O_ad on the Si-terminated (112) facet of tetragonal MoSi2 / rev-vdW-DF2 / shortest bond from adsorbate O to surface Si: 1.73 Å / shortest bond from adsorbate O to surface Mo: 2.28 Å
SiMe3(OEt) adsorbed on dried amorphous SiO2, with strained, exposed Si and 1.4 free OH per nm², molecularly adsorbed at 0.69 per nm² / r2SCAN+rVV10 (remark: one small patch, and a learned potential made the glass; the surface is metastable, as it has a lower form) / shortest bond from adsorbate O to surface Si: 1.81 Å / largest change in Si-O bond length on adsorption: 0.096 Å / largest change in C-O bond length on adsorption: 0.070 Å / largest change in Si-C bond length on adsorption: -0.018 Å